When SiGe (F-43m) with Be on 6.25% of the Ge sites (1.5×10²¹ cm⁻³) (ordered alloy, periodic array of neutral dopants, at the undoped r2SCAN lattice, no spin-orbit coupling) is calculated with HSE06 on r²SCAN geometries (remark: not checked against measurements), the free-hole density normalized to the dopant density (p/N_dop) is 2 and the calculated host bandgap before doping is 1.091 eV.
We ran r2SCAN meta-GGA on GaSb (F-43m) with Be on 1.56% of the Ga sites (2.7×10²⁰ cm⁻³) (periodic array of neutral dopants, at the undoped r2SCAN+rVV10 lattice, no spin-orbit coupling) (remark: not checked against measurements) and found that its free-hole density normalized to the dopant density (p/N_dop) is 1.
When Ge-substituted AlSb (F-43m, Sb-site dopant fraction 6.25%, dopant concentration 1.1×10²¹ cm⁻³) (neutral dopants in a periodic supercell, lattice constants fixed at the undoped r2SCAN+rVV10 values, without SOC) is calculated with HSE06 on r²SCAN geometries (remark: not checked against measurements), the free-hole density normalized to the dopant density (p/N_dop) is 1 and the calculated host bandgap before doping is 1.738 eV.
We ran LAK on r²SCAN geometries on Zn-substituted AlSb (F-43m, Al-site dopant fraction 6.25%, dopant concentration 1.1×10²¹ cm⁻³) (neutral dopants in a periodic supercell, lattice constants fixed at the undoped r2SCAN+rVV10 values, without SOC) (remark: not checked against measurements) and found that its free-hole density normalized to the dopant density (p/N_dop) is 1.